Computed values

Calculations on an O vacancy with added Cl near the interface of amorphous Al2O3 on amorphous InGaZnO4 (0.7 Å into the amorphous InGaZnO4 from interface 2) with r²SCAN (remark: one site in one model; a lower structure may be missing; not checked against measurements) yield an E_bind of Cl (isolated-atom reference, positive = stable against loss of the atom), EF at the amorphous InGaZnO4 VBM of 1.89 eV, an energy released on binding a free Cl atom, with the Fermi level at mid-gap of amorphous InGaZnO4 of 2.65 eV and an energy required to remove the Cl atom to a free atom, with the Fermi level at the CBM of amorphous InGaZnO4 of 3.40 eV.

With HSE06, we obtain for oxygen-vacancy–chlorine complex near the interface of an amorphous HfO2 film on amorphous In2O3 (1.0 Å into the amorphous HfO2 from interface 1) (remark: one site in one model; a lower structure may be missing; includes a wider rearrangement of the stack; not checked against measurements) an E_bind of Cl (isolated-atom reference, positive = stable against loss of the atom), EF at the amorphous In2O3 VBM of 2.72 eV.

Calculations on an O vacancy with added Cl near the interface of amorphous SiO2 on amorphous InGaZnO4 (model 2) (0.5 Å into the amorphous InGaZnO4 from interface 1) with HISS (remark: one site in one model; includes a wider rearrangement of the stack; not checked against measurements) yield an Eb(Cl) at constant q = +1 (vs. free Cl atom, Eb > 0 means bound) of 4.33 eV and an energy required to remove the Cl atom to a free atom, with the Fermi level at the CBM of amorphous InGaZnO4 of 3.87 eV.

With HSE06, we obtain for a Si dangling bond (backed by three N) with added Cl near the interface of SiO2 on Si3N4 (6.8 Å into the amorphous Si3N4 from interface 1) (remark: one site in one model; the site was built around H, so may be tight; a lower structure may be missing; not checked against measurements) an Eb(Cl) at constant q = +1 (vs. free Cl atom, Eb > 0 means bound) of 0.15 eV, an energy released on binding a free Cl atom, with the Fermi level at mid-gap of amorphous Si3N4 of 2.15 eV and an energy required to remove the Cl atom to a free atom, with the Fermi level at the CBM of amorphous Si3N4 of 2.40 eV.

Calculations on a Ga dangling bond (backed by three N) with added Cl near the interface of SiO2 on the polar faces of GaN (0.7 Å into the GaN from interface 1, the Ga face, (0001), of GaN against SiO2) with HSE06 (remark: one site in one model; the site was built around H, so may be tight; a lower structure may be missing; the passivant doesn't stay bonded at the defect; the defect moves or rebonds away from this site; not checked against measurements) yield a binding energy relative to an isolated Cl atom (positive if bound) with the Fermi level at the valence band maximum of GaN of 1.00 eV.

With HISS, we obtain for a regular Si-Si bond + Cl near the SiO2/Si(001) interface (model 2) (1.9 Å into the Si from interface 1) (remark: one site in one model; the defect moves or rebonds away from this site; includes a wider rearrangement of the stack; not checked against measurements) an Eb(Cl) at constant q = +1 (vs. free Cl atom, Eb > 0 means bound) of 3.46 eV, a chlorine binding energy referenced to the free atom for a Fermi level at the silicon valence band edge (positive when bound) of 2.14 eV and a binding energy referenced to a single Cl atom in vacuum (Fermi level midway between the Si VBM and CBM, positive for exothermic binding) of 1.43 eV.

Calculations on an extra Cl atom at the dangling bond of a C atom bound to three Si atoms near the interface of SiO2 on the (0001) and (000-1) faces of 4H-SiC (0.9 Å into the 4H-SiC from interface 2, the C face, (000-1), of 4H-SiC against SiO2) with HSE06 (remark: one site in one model; the site was built around H, so may be tight; a lower structure may be missing; not checked against measurements) yield an Eb(Cl) at constant q = 0 (vs. free Cl atom, Eb > 0 means bound) of 2.26 eV, a binding energy of Cl relative to the gas-phase atom (Fermi energy at the valence-band maximum of 4H-SiC, positive if favourable) of 2.26 eV, an energy gain on capture of a neutral Cl atom from vacuum (Fermi level at the centre of the 4H-SiC gap, positive if exothermic) of 2.26 eV and an energy gain on capture of a neutral Cl atom from vacuum (Fermi level at the 4H-SiC conduction-band minimum, positive if exothermic) of 0.97 eV.

Calculations on oxygen-vacancy–chlorine complex near the interface of an amorphous Al2O3 film on amorphous In3GaZn2O8 (0.4 Å into the amorphous In3GaZn2O8 from interface 1) with r²SCAN (remark: one site in one model; not checked against measurements) yield an Eb(Cl) at constant q = +1 (vs. free Cl atom, Eb > 0 means bound) of 4.48 eV.